Q: What does DFT (r2SCAN) give for V_O plus 2 N replacing 2 neighboring O, near the a-SiO2/a-InGaZnO4 heterointerface (d_int = 0.3 Å (in a-SiO2, from interface #1)) (remark: one site in one model; a metastable level in HSE06; involves a charge at which two N have bonded as N2 or its anion; the defect moves or rebonds away from this site; includes a wider rearrangement of the stack; an unsure charge correction; the same calculation in HSE06 missed its lab check)?
A: The Et − Ev (+4/+3), a-InGaZnO4 is 1.38 eV.

Task: estimate the G0W0@ωB97X-D3(BJ)//ωB97X-D3(BJ) result for gaseous [InCl3]2 (name: indium trichloride dimer) (remark: not checked against measurements).
Answer: vertical ionization energy from occupied level 8 (counted from the HOMO, degenerate levels as one) 16.2 eV, vertical ionization energy from occupied level 9 (counted from the HOMO, degenerate levels as one) 24.6 eV, vertical ionization energy from occupied level 10 (counted from the HOMO, degenerate levels as one) 24.6 eV, vertical ionization energy from occupied level 11 (counted from the HOMO, degenerate levels as one) 25.3 eV, vertical ionization energy from occupied level 12 (counted from the HOMO, degenerate levels as one) 26.5 eV and vertical ionization energy from occupied level 13 (counted from the HOMO, degenerate levels as one) 26.6 eV

Q: What does hybrid DFT (HSE06) give for extra O atom at an interstitial site near the amorphous Al2O3/amorphous InGaZn4O7 interface (0.7 Å into the amorphous Al2O3 from interface 1, bonded to 1 Al + 3 Zn at charge +1, bonded to 1 Al + 1 Ga + 1 Zn at charge -2, Fermi level at the VBM of amorphous InGaZn4O7, against O2 molecules) (remark: one site in one model; not converged with the cell's size; not checked against measurements)?
A: The ΔHf (q = -2) is 3.90 eV.

Task: estimate the DFT (r2SCAN) result for polar orthorhombic (Pca21) HfO2 with La on 3.12% of the cation sites and V on 3.12% of the cation sites (stress-free, one quasi-random Hf30LaVO64 cell).
Answer: average clamped static dielectric constant 24.9, κ along the long axis a (static, fixed strain) 21.1, κ along b (static, fixed strain) 27.8 and static dielectric constant parallel to the polarization axis c at constant strain 25.9

Q: What does ωB97M-V/C-PCM//B3LYP-D4 give for the aqueous oxidation of the In-As bond of In(OH)2(H2O)-AsH2 (a cluster model of InAs) by H2O2 with H3O⁺ (3 further explicit waters, etchant at 1 mol/L, its parts already together, multistep oxidation) (remark: this method missed its lab check; the vibrations don't confirm a saddle; includes the metal's uptake of water; the metal may hold too few waters)?
A: The free energy of the third transition state (In-As bond breaking) with respect to the isolated reactants at 25 °C is -314.5 kJ mol⁻¹.

Task: estimate the RPBE//rev-vdW-DF2 result for Si(CH3)3(OC(CH3)(CHC(CH3)(O)))* → acac* + Si(CH3)3* on Cu(111) (acac: acetylacetonate) (remark: the reactant is unbound in this method, so this means little).
Answer: activation energy from the adsorbed reactant 2.14 eV

Q: What does r2SCAN+rVV10 give for a top Al atom (originally bonded to 6 F) carrying 2 HCOO (the surface has 2 F fewer) on sixfold-coordinated site on the α-AlF3 (01-12) surface (surface area of 1.92 nm² per cell) (remark: a state may be metastable)?
A: The Bader charge of the Al atom is 2.65 e, the total ligand charge from Bader analysis is -1.68 e, the outward movement of the Al atom is -0.08 angstrom, the shortest bond length between the Al atom and the surface is 1.77 angstrom and the Nb(Al–surface), remaining is 4.

Q: What does hybrid DFT (HSE06) give for a Zn atom (bonded to 3 O at 1.97 to 2.15 Å and 1 Ga at 2.48 Å; 1.6 Å from the defect's centre; 1.3 Å into the amorphous In3GaZn2O8 from the interface) at an O vacancy (charge 0; 0.5 Å into the amorphous In3GaZn2O8 from the interface) in a stack of non-crystalline HfO2 layer over a non-crystalline In3GaZn2O8 underlayer (remark: one small model of the interface)?
A: The IAO partial charge on Zn in the ground state is 1.36 e.

Task: estimate the BEEF-vdW on rescaled rev-vdW-DF2 geometries result for Ta substituted for one N atom in the top plane of the N-terminated ε-TaN(10-11) surface (relaxed Ta position: off-site) (remark: the same calculation in rev-vdW-DF2 missed its lab check on pure metals).
Answer: E_sub(Ta_N), references solid Ta and gaseous NH3 − 3/2 H2 3.86 eV

Task: estimate the hybrid DFT (HSE06) result for Au on Hf's site in monoclinic HfO2 in P21/c (charge -3, Au relaxed off the site, like an interstitial beside a vacancy).
Answer: gold–oxygen separation for the 4th closest O in the combined coordination environment of Au and its unrelaxed site 2.66 angstrom, Au–O stretching force constant for the 4th nearest O among the neighbors of Au and of its initial site 1.9 eV/Å², gold–oxygen separation for the 5th closest O in the combined coordination environment of Au and its unrelaxed site 3.09 angstrom, Au–O stretching force constant for the 5th nearest O among the neighbors of Au and of its initial site 0.3 eV/Å², gold–oxygen separation for the 6th closest O in the combined coordination environment of Au and its unrelaxed site 3.22 angstrom and Au–O stretching force constant for the 6th nearest O among the neighbors of Au and of its initial site -0.3 eV/Å²

Q: What does DFT (r2SCAN) give for an oxygen–oxygen defect pair (O(N)–O(N)) in wurtzite AlN (charge 0, C1 symmetry, atom: the defect's O with the shorter distance to its nearest Al, with 3 Al as neighbours)?
A: The largest principal self-force constant with all other atoms frozen is 23.2 eV/Å², the self-force constant along the middle principal axis with the rest of the lattice frozen is 21.7 eV/Å² and the on-site force constant along the softest direction (all other atoms fixed) is 7.41 eV/Å².

Q: What does ωB97M-V/SMD//B3LYP-D4 give for the aqueous reaction HF + Ga(NH2)2(NH3)(NHGa(NH2)2(NH3)) → GaF(NH2)2(NH3) + Ga(NH2)3(NH3) (undissociated molecules at 1 mol/L in pure water, no explicit solvent) (remark: checked against only a few measurements; the continuum hydrates HF too weakly)?
A: The reaction Gibbs energy ΔrG at 25 °C is -75.5 kJ mol⁻¹ and the electronic reaction energy ΔE is -58.2 kJ mol⁻¹.

Task: estimate the optB88-vdW//rev-vdW-DF2 result for the heterogeneous reaction TiBr4(gas) + 2 SiHCl3(gas) + 4 H2(gas) → TiSi2(solid) + 4 HBr(gas) + 6 HCl(gas) (remark: this method missed its lab check, putting depositions too far uphill).
Answer: reaction energy from total electronic energies 8.46 eV, ΔG at 200 °C with each gas at 1 bar 6.38 eV, ΔG at 300 °C with each gas at 1 bar 5.96 eV and ΔG at 400 °C with each gas at 1 bar 5.55 eV

Q: What does PBEsol ΔSCF on r2SCAN geometries give for F on O's site next to interstitial H in ZrSiO4 in I41/amd (charge 0, atom: O with 1 Si at 1.65 Å and 2 Zr at 2.11 to 2.17 Å, 2.2 Å from the defect) (remark: such values missed their lab check)?
A: The O 1s core-level shift (CLS) referenced to the ideal bulk crystal is -0.46 eV.

Task: estimate the r2SCAN with a full core hole result for an O atom (of a hydroxyl; neighbours Ga at 1.87 Å (which has 4 O), In at 2.20 Å (5 O); H at 0.975 Å; 0.97 Å from the defect) at interstitial H (charge +1; as a hydroxyl; nearest metals Ga at 2.4 Å, In at 2.6 Å, Ga at 2.7 Å, Zn at 2.9 Å and Ga at 3.2 Å) in amorphous oxide with a metal composition of In:Ga:Zn = 1:3:2 (1 eV line broadening, absolute energy scale set by the measured peak of ZnO) (remark: such values missed their lab check; a learned potential made the glass).
Answer: oxygen K-edge photoabsorption onset (defined by σ reaching 0.25 Mb) 533.82 eV, center of gravity of the O K-edge absorption from 528 to 548 eV 539.49 eV, O K-edge XANES peak energy (peak 1 of 3) 537.0 eV, O K-edge NEXAFS peak energy (2nd peak out of 3) 539.7 eV and energy of the 3rd of 3 peaks in the O K-edge XAS spectrum 546.4 eV

Q: What does DFT (r2SCAN) give for rutile GeO2 (P42/mnm) with W on 6.25% of the Ge sites (2.2×10²¹ cm⁻³) (periodic array of neutral dopants, at the undoped r2SCAN lattice, site symmetry mmm) (remark: not checked against measurements; another form is close in energy, and other methods may prefer it)?
A: The interatomic distance from W averaged over its first nearest neighbors (1NN) is 1.982 angstrom, the shortest W nearest-neighbor distance is 1.967 angstrom, the longest bond length around W is 1.989 angstrom, the displacement of the W atom from its ideal lattice site is 0.00 angstrom, the total magnetization per dopant atom is 1.93 μB and the mean radius R1 of the replaced atom's first coordination shell in the dopant-free host is 1.888 angstrom.

Q: What does optB86b-vdW on r2SCAN geometries give for rhodium diffusing by the vacancy mechanism in trigonal Ta2N in P-31m (substitutional on the Ta site, paired with V_Ta) (remark: the same calculation in r2SCAN missed its lab check)?
A: The activation energy of diffusion at a fixed vacancy concentration is 2.77 eV.

Q: What does HISS give for a carbon–arsenic defect pair (C(Ge)–As(Ge)) in diamond-cubic Ge (N↑ − N↓ equivalent to 0 μB at q = +1 and 1 μB at q = 0) (remark: a lower electronic state was found; the pair isn't bound at some charges; from an extrapolated curve; such values missed their lab check)?
A: The relaxation energy in charge state 0, from the equilibrium geometry of charge state +1 is 0.66 eV.

Task: estimate the DD-r2SCAN result for Sn on Si's site next to a vacancy of Si in α-quartz SiO2 in P3221 (in its lowest form at each charge) (remark: depends on the cell's size; not checked against measurements).
Answer: relaxation volume in charge state 0 -6.2 Å^3, formation energy sensitivity to equibiaxial tensile strain in the (001) plane for the defect with charge 0, ∂E_form/∂ε -54 meV/%, rate of change of the formation energy with uniaxial-stress tensile strain along [100], q = 0, lowest value over orientations -63 meV/% and highest slope of formation energy vs. tensile strain among defect orientations, uniaxial stress along [100], charge 0 8 meV/%

Q: What does hybrid DFT (HSE06) give for a silicon–magnesium defect pair (Si(B)–Mg(B)) in c-BN (charge +1, spin 1/2, about Cs symmetry, nucleus: B with 4 N at 1.54 to 1.56 Å, 1.54 Å from the atom with the most spin) (remark: in a test radical the isotropic part was over 25% off the all-electron value)?
A: The smallest-magnitude principal value of the ¹¹B hyperfine tensor is -15.6 MHz, the intermediate-magnitude principal value of the ¹¹B hyperfine tensor is -19.0 MHz, the largest-magnitude principal value of the ¹¹B hyperfine tensor is -22.1 MHz and the core spin-polarisation contribution to the ¹¹B Fermi contact term is 1.08 MHz.

Q: What does HSE06-D3(BJ)//r2SCAN+rVV10 with a CCSD(T) cluster correction give for the etch step (*C)2(*CH)CH + I(g) → (*C)2(*CH)C• + HI(g) (I• taking H) on diamond(100)-(2×1) surface whose dimer atoms each carry one H (surface area of 1.01 nm² per cell) (remark: this method missed its lab check on barriers; no saddle was found; semilocal DFT tends to lower or remove radicals' barriers; the gas has taken charge in one state, which semilocal DFT tends to put too low)?
A: The activation energy from the adsorbed state is 1.76 eV.

Q: What does LAK on r2SCAN geometries give for an O atom (bonded to 2 In and 1 Ga; 3.40 Å from the defect) at interstitial H (charge -1; as H on metal; nearest metals Ga at 1.5 Å, In at 2.3 Å, Ga at 3.2 Å, In at 3.3 Å and Ga at 3.3 Å) in amorphous In-Ga oxide (In:Ga = 1:1) (remark: such values missed their lab check; a learned potential made the glass; usually not the lowest form at this charge)?
A: The ¹⁷O quadrupole coupling C_Q (eQV_zz/h) is 4.41 MHz.

Task: estimate the RPBE on r2SCAN geometries result for tungsten diffusing by the vacancy mechanism in tetragonal Ru2Al3 in I4/mmm (substitutional on the Al site, paired with V_Al) (remark: not checked against measurements; activation energies built on it missed their lab check).
Answer: migration energy in the (001) plane 1.46 eV, upper bound on the migration barrier for three-dimensional diffusion 3.57 eV and highest saddle-point energy for solute jumps, relative to the most stable solute–vacancy pair 1.46 eV

Q: What does PBEsol on HSE06 geometries give for a titanium–aluminum defect pair (Ti(Hf)–Al(Hf)) in ordered Hf0.5Zr0.5O2 in Pc (polar orthorhombic phase, Hf and Zr in alternate (001) planes, charge 0, spin 1/2, about C1 symmetry, nucleus: Zr with 7 O at 2.05 to 2.34 Å, 3.57 Å from the atom with the most spin) (remark: a lower, rearranged state exists; the isotropic part is numerically unsure by about 3 MHz; the isotropic part lacks core polarization)?
A: The isotropic hyperfine parameter a for zirconium-91 is 2.90 MHz.